First-principles data

- OH-terminated α-cristobalite SiO2(101) with 4.9 single Si-OH groups per nm², band of the Hf-Cl stretch of Cl bonded to Hf (one mode per cell) at the reacting site after the step La-O-H* + HfCl4 → La-O-HfCl3* + HCl (earlier: LaCp3 binds at O-H and loses Cp as CpH, then H2O replaces the grafted group's Cp with OH, releasing CpH (twice)), 1.6 nm² supercell: rev-vdW-DF2 (remark: not checked against measurements; the product may have lower forms; less sure, as it couples to atoms that were held) surface-normal component of the infrared intensity per cell 1.4 km/mol